According to DFT (r2SCAN), a (010) slab of monoclinic Sn3Ge3SeS2Te3 (#8) (18.6 Å slab) has a specific surface energy of 0.28 J m-2. At the HSE06@PBE level, tetragonal ordered Hf0.5Zr0.5O2 (#115) shows a calculated maximum gap around the Fermi energy of 6.274 eV and a calculated E_gap (HOMO-LUMO) of 6.274 eV. According to DFT-PBE, a neutral As antisite on the W site in monoclinic TaWAs4 (#8) (36 atoms per supercell, pure elements as reference) has a formation enthalpy of 1.74 eV. According to DFT-PBEsol, substitutional C in rhombohedral silicon (#166) (+1% biaxial strain in the (111) plane, 1/32 doping) has an a-axis length of 3.879 Å, a c of 9.200 Å, a ⟨d⟩ from the doped site to its 4 NNs of 2.009 Å and an atomic volume change ΔΩ/Ω0 of -1.874 %. At the RPBE level, the (10-10) surface of C14 ScMn2 (P63/mmc) (4.2 Å film) (remark: doubtful) shows a vacuum work function of 2.49 eV. At the DFT-PBEsol level, a film with its surfaces parallel to the (10-10) planes of barium chloride (thickness ≈ 14 Å, Br substituted for the outermost Cl) shows a ⟨dNN⟩ of 3.068 Å, an out-of-plane distance between the outermost atoms of 13.01 Å and a minimum distance d_min from a substitution site to any atom in the rest of the slab of 3.118 Å. At the DFT-PBE level, a (100) slab of orthorhombic ordered GaP0.5Sb0.5 (#31) (4.1 Å slab) shows a ⟨dNN⟩ of 2.399 Å, a film thickness measured between the outermost atomic centers of 2.961 Å and a smallest interatomic separation of 2.314 Å. At the DFT-PBE level, the (11-20) surface of NbSiC2 (P63mc) (8.0 Å film) shows a ⟨dNN⟩ of 1.913 Å, a film thickness measured between the outermost atomic centers of 6.614 Å and a smallest interatomic separation of 1.818 Å. According to DFT-PBEsol, substitutional Si in cubic diamond (carbon) (site fraction 1/32) has an a-axis length of 3.612 Å, a ⟨d⟩ from the doped site to its 4 NNs of 1.748 Å and an atomic volume change ΔΩ/Ω0 of 5.019 %. At the PBE+D3 level, a (10-10) slab of trigonal AuCuSn2 (#164) (7.3 Å slab) (remark: doubtful: it includes the strain energy of another functional's geometry) shows a specific surface energy of 1.07 J m-2. According to PET-OMat-S (machine-learned potential), Er on the Ti site in hexagonal titanium dioxide (#180) (site fraction 1/9) has a ΔE_sub of 1.24 eV. According to DFT-PBE, a neutral Si interstitial in Ge3Si7 (P1) (30-atom cell) has a calculated maximum gap around the Fermi energy of 0.318 eV and a calculated E_gap (HOMO-LUMO) of 0.000 eV. Measurements on Si0.7Ge0.3 (alloy, amorphous) find an optical gap of 1.5 eV (film, hydrogenated (a-SiGe:H), Tauc plot). At the SCAN level, a sheet of I-Cu2WS4 (I-42m) (1 layer) shows an E_vac − E_VBM of 5.89 eV. According to DFT-PBEsol, MgGeN2 (P3m1) has an a-axis length of 3.213 Å, a c of 5.383 Å, a mass per unit volume of 4.311 g/cc, a ⟨dNN⟩ of 1.884 Å and a smallest interatomic separation of 1.774 Å. As measured, MgGeN2 (Pna21) has a density of 4.41 g/cm³ (X-ray density, X-ray powder diffraction). According to SevenNet-0+D3(BJ) (machine-learned potential), a neutral O vacancy (next to 3 Ti) in HfTiO4 (Cm) (36-atom cell, from the pure elements) has a formation enthalpy of 4.83 eV. According to DFT (r2SCAN), the (100) surface of orthorhombic NiGe (Pnma) (7.9 Å film) has a vacuum work function of 4.75 eV. At the DFT (r2SCAN) level, the (110) surface of zinc-blende SnC (F-43m) (9.0 Å film, hydrogen-capped) shows an electron affinity (EA) of 2.59 eV. According to PBEsol+U, a (100) slab of orthorhombic titanium orthosilicate (#65) (12.6 Å slab) has a calculated bandgap energy of 1.80 eV. At the DFT-PBE level, a (11-20) slab of hexagonal CoAg (#187) (8.1 Å slab) shows a specific surface energy of 0.93 J m-2. According to HSE06@PBE, a (100) slab of orthorhombic ordered Ge0.5Si0.5O2 (#31) (4.2 Å slab) has an E_vac − E_VBM of 8.58 eV. According to DFT-PBE, cubic ordered LuSe0.75S0.25 (#221) has a volume of 21.7 Å^3/atom. At the DFT-PBE level, tetragonal Hf2Cd (#139) shows an electronic DOS in a window of about ±0.2 eV centered on the Fermi energy of 0.696 states/eV per atom and a Fermi-surface average of vF of 3.288 10⁵ m/s. According to DFT (r2SCAN), P on the Se site in α-cadmium indium selenide (site fraction 1/16) has a ΔE_sub of 1.96 eV. According to PET-OMat-S (machine-learned potential), orthorhombic SnGeSi4 (#44) has a Hill-averaged shear modulus GH of 44.79 GPa, a Young's modulus (Voigt–Reuss–Hill average) of 110.7 GPa, a ν (Hill average) of 0.236, an empirical Vickers hardness estimate of 6.764 GPa, a polycrystalline longitudinal elastic wave velocity vl of 5.983 km s⁻¹ and a vt (polycrystal) of 3.517 km s⁻¹.